First-principles data

* low-density a-InGaZnO4 model with ρ = 4.75 g·cm⁻³, In atom (bonded to 4 O; to 5 O without the defect; 2.29 Å from the defect) at an O vacancy (charge 0; the missing O was bonded to 2 In and 1 Ga; nearest metals Ga at 1.4 Å, In at 1.7 Å, In at 2.3 Å, Ga at 3.3 Å and Zn at 3.8 Å): DFT (r2SCAN) (remark: such values missed their lab check, which had only other elements; a learned potential made the glass) ¹¹⁵In NQCC (C_Q) -335 MHz, EFG asymmetry parameter η 0.76